1. FrOH·H$_{2}$O [Cmc2$_{1}$]: r²SCAN shifted to the HSE06 gap refractive index for 589 nm light polarised parallel to the a-axis 1.64, real part of the refractive index for E ∥ b at 589 nm 1.62, refractive index n in the crystallographic c direction at λ = 589 nm 1.61
2. Cu4I2BrCl [I-42m]: r²SCAN shifted to the HSE06 gap ordinary refractive index at 589 nm 2.32, refractive index n in the crystallographic c direction at λ = 589 nm 2.31
3. ScCmSe$_{3}$ [Cmcm]: r²SCAN shifted to the HSE06 gap refractive index for 589 nm light polarised parallel to the a-axis 3.44, real part of the refractive index for E ∥ b at 589 nm 3.42, refractive index n in the crystallographic c direction at λ = 589 nm 3.40
4. Cs$_{6}$PbCl$_{8}$ [R-3]: r²SCAN shifted to the HSE06 gap with spin–orbit coupling ordinary refractive index at 589 nm 1.73, refractive index n in the crystallographic c direction at λ = 589 nm 1.72
5. MgV$_{2}$O$_{4}$ [P1]: r²SCAN+U shifted to the HSE06 gap refractive index n at 46° from [100] (λ = 589 nm) 2.11, refractive index at 589 nm in a direction 36° from the b axis 2.18, principal refractive index at 589 nm (axis inclined 45° to c) 2.27
6. TlCeCuS3 [Cmcm]: r²SCAN shifted to the HSE06 gap refractive index for 589 nm light polarised parallel to the a-axis 3.56, real part of the refractive index for E ∥ b at 589 nm 3.00, refractive index n in the crystallographic c direction at λ = 589 nm 3.76
7. AgCd2TeO6 [P1]: r²SCAN shifted to the HSE06 gap refractive index at 589 nm in a direction 13° from the b axis 1.60, refractive index n at 23° from [100] (λ = 589 nm) 1.94, principal refractive index at 589 nm (axis inclined 31° to c) 2.04
8. Cs$_{2}$CdSn [Cmcm]: r²SCAN shifted to the HSE06 gap refractive index for 589 nm light polarised parallel to the a-axis 2.76, real part of the refractive index for E ∥ b at 589 nm 4.24, refractive index n in the crystallographic c direction at λ = 589 nm 3.91
9. Cu$_{2}$ScAlO$_{4}$ [P-3m1]: r²SCAN shifted to the HSE06 gap ordinary refractive index at 589 nm 2.35, refractive index n in the crystallographic c direction at λ = 589 nm 2.11
10. YOAt [P4/nmm]: r²SCAN shifted to the HSE06 gap with spin–orbit coupling ordinary refractive index at 589 nm 2.47, refractive index n in the crystallographic c direction at λ = 589 nm 2.26
11. Ac2ScCrO6 [P21/c]: r²SCAN+U shifted to the HSE06 gap refractive index at 589 nm nearly normal to the ab plane 2.12, RI (λ = 589 nm, close to the ac-plane normal) 2.12, refractive index n at 4° from [100] (λ = 589 nm) 2.14
12. Al2BiSe4 [P4/nnc]: r²SCAN+rVV10 shifted to the HSE06 gap ordinary refractive index at 589 nm 3.08, refractive index n in the crystallographic c direction at λ = 589 nm 2.84